{"formula": "α-quartz SiO2(10-10) (vicinal silanol density 7.6 nm⁻²)", "case": "C atom (bonded to 3 H and In; one of 3 alike) of intact adsorbed InMe3, coverage 0.76 per nm²", "xc": "r²SCAN+rVV10", "shortest C–H bond length [angstrom]": 1.09, "C-H bond length (max) [angstrom]": 1.10, "C–In bond length [angstrom]": 2.19, "height h above the top non-H atom of the adsorbate-free slab [angstrom]": 2.0}
{"formula": "clean surface of Al2O3 in the amorphous phase", "case": "C atom (bonded to 3 H, and to Al of the surface) of intact adsorbed InMe3, coverage 0.90 per nm²", "xc": "r²SCAN+rVV10", "remark": "one small patch, and a learned potential made the glass; partly dissociated, with a bond stretched by over 18%; at best metastable, as a reacted form is lower", "shortest C–H bond length [angstrom]": 1.09, "C-H bond length (max) [angstrom]": 1.10, "C–Al(surf) bond length [angstrom]": 2.02, "height h above the top non-H atom of the adsorbate-free slab [angstrom]": 1.8}
{"formula": "adsorbate-free Mo (110) facet", "case": "C atom (bonded to 2 H, N and C; one of 2 alike) of intact adsorbed SiH3(NEt2), coverage 0.89 per nm²", "xc": "r²SCAN+rVV10", "remark": "at best metastable, as a reacted form is lower", "shortest C–H bond length [angstrom]": 1.09, "C-H bond length (max) [angstrom]": 1.10, "C–N bond length [angstrom]": 1.49, "C–C bond length [angstrom]": 1.52, "height h above the top non-H atom of the adsorbate-free slab [angstrom]": 3.1}
{"formula": "beta-Si3N4 (10-10) (clean surface)", "case": "C atom (in a molecule with no bond to the surface; bonded to 3 H and Ga; C-Ga 1.88 Å) of intact adsorbed GaMe3, coverage 0.76 per nm²", "xc": "r²SCAN+rVV10", "remark": "partly dissociated, with a bond stretched by over 18%; at best metastable, as a reacted form is lower", "shortest C–H bond length [angstrom]": 1.09, "C-H bond length (max) [angstrom]": 1.11, "height h above the top non-H atom of the adsorbate-free slab [angstrom]": 2.7}